Simulation summary

| Crystal | System | Functional | Remark | Result |
|---|---|---|---|---|
| a-In-Ga-O (cation ratio In:Ga = 2:1) | In atom (bonded to 5 O at 2.12 to 2.21 Å), non-defective cell, melt-quench realization 6 | r2SCAN with semicore states | such values missed their lab check, which had only other elements; a learned potential made the glass | quadrupole coupling constant C_Q of ¹¹⁵In 418 MHz |
| amorphous multicomponent oxide with In, Ga and Zn cations in a mole ratio of 3:2:1 | In atom (bonded to 6 O; 3.95 Å from the defect) at an O vacancy holding one H (charge +1; as H on metal; the missing O was bonded to 1 In, 1 Ga and 1 Zn; nearest metals Ga at 1.8 Å, In at 2.1 Å, Zn at 2.3 Å, Ga at 3.1 Å and In at 3.7 Å) | LAK on r2SCAN geometries | such values missed their lab check, which had only other elements; a learned potential made the glass | quadrupole coupling constant C_Q of ¹¹⁵In -206 MHz |
| amorphous In-Ga oxide (In:Ga = 1:1) | In atom (bonded to 6 O at 2.12 to 2.33 Å), defect-free, quenched sample 6 | LAK on r2SCAN geometries | such values missed their lab check, which had only other elements; a learned potential made the glass; the sign means little, as η is near 1 | quadrupole coupling constant C_Q of ¹¹⁵In -151 MHz |
| amorphous In-Zn oxide (In:Zn = 1:3) | In atom (bonded to 5 O; 3.13 Å from the defect) at interstitial H (charge -1; as H on metal; nearest metals Zn at 1.6 Å, Zn at 1.7 Å, In at 3.0 Å, Zn at 3.0 Å and In at 3.1 Å) | LAK on r2SCAN geometries | such values missed their lab check, which had only other elements; a learned potential made the glass; the structure isn't a minimum in HSE06; usually not the lowest form at this charge | quadrupole coupling constant C_Q of ¹¹⁵In -174 MHz |
| amorphous In-Zn oxide (In:Zn = 2:1) | In atom (bonded to 4 O; to 5 O without the defect; 1.98 Å from the defect) at an O vacancy (charge 0; the missing O was bonded to 3 In; nearest metals In at 1.6 Å, In at 2.0 Å, In at 2.4 Å, Zn at 3.1 Å and In at 3.5 Å) | DFT-r2SCAN | such values missed their lab check, which had only other elements; a learned potential made the glass | quadrupole coupling constant C_Q of ¹¹⁵In 146 MHz; η (EFG) 0.19 |
| amorphous In2O3 | In atom (bonded to 5 O at 2.05 to 2.19 Å), defect-free, quenched sample 5 | r2SCAN with semicore states | such values missed their lab check, which had only other elements; a learned potential made the glass | quadrupole coupling constant C_Q of ¹¹⁵In 195 MHz |
| amorphous In-Zn oxide (In:Zn = 1:1) | In atom (neighbours O at 2.12, 2.25, 2.26, 2.30 and 2.33 Å; H at 1.79 Å; nearest metal In at 3.15 Å; 1.79 Å from the defect) at interstitial H (charge -1; as H on metal; nearest metals In at 1.8 Å, Zn at 2.6 Å, In at 3.1 Å, Zn at 3.1 Å and Zn at 3.1 Å) | HSE06 on r2SCAN geometries | such values missed their lab check, which had only other elements; a learned potential made the glass; usually not the lowest form at this charge | quadrupole coupling constant C_Q of ¹¹⁵In 341 MHz; η (EFG) 0.71 |
| a-In-Ga-O (cation ratio In:Ga = 1:2) | In atom (bonded to 5 O at 2.01 to 2.26 Å), non-defective cell, melt-quench realization 4 | LAK on r2SCAN geometries | such values missed their lab check, which had only other elements; a learned potential made the glass | quadrupole coupling constant C_Q of ¹¹⁵In -278 MHz |
| amorphous In-Ga-Zn oxide (In:Ga:Zn = 5:1:6) | In atom (bonded to 5 O at 2.07 to 2.29 Å), defect-free, quenched sample 5 | r2SCAN with semicore states | such values missed their lab check, which had only other elements; a learned potential made the glass | quadrupole coupling constant C_Q of ¹¹⁵In -265 MHz |
| amorphous In-Ga-Zn oxide (In:Ga:Zn = 2:1:3) | In atom (bonded to 6 O; 3.62 Å from the defect) at interstitial H (charge -1; as H on metal; nearest metals Zn at 1.9 Å, In at 1.9 Å, Zn at 2.1 Å, Zn at 2.2 Å and In at 3.4 Å) | LAK on r2SCAN geometries | such values missed their lab check, which had only other elements; a learned potential made the glass; usually not the lowest form at this charge; includes a lasting rearrangement of the glass | quadrupole coupling constant C_Q of ¹¹⁵In 70 MHz |
| a-In-Ga-O (cation ratio In:Ga = 1:5) | In atom (bonded to 6 O; 3.42 Å from the defect) (the lower in coupling of 2 such) at interstitial H (charge -1; as H on metal; nearest metals Ga at 1.6 Å, Ga at 2.9 Å, In at 3.4 Å, In at 3.4 Å and Ga at 3.5 Å) | LAK on r2SCAN geometries | such values missed their lab check, which had only other elements; a learned potential made the glass; usually not the lowest form at this charge | quadrupole coupling constant C_Q of ¹¹⁵In -224 MHz |
| amorphous multicomponent oxide with In, Ga and Zn cations in a mole ratio of 4:1:1 | In atom (bonded to 5 O; 3.93 Å from the defect) at an O vacancy with one H 4.0 Å away (charge -1; as H on metal; the missing O was bonded to 4 In; the metals nearest to the vacant site are In at 1.7 Å, In at 1.9 Å, In at 2.0 Å, Zn at 3.7 Å and Ga at 3.8 Å) | LAK on r2SCAN geometries | such values missed their lab check, which had only other elements; a learned potential made the glass; metals trap two of the electrons, and in HSE06 such forms are almost never as stable as charge +1 | quadrupole coupling constant C_Q of ¹¹⁵In 252 MHz |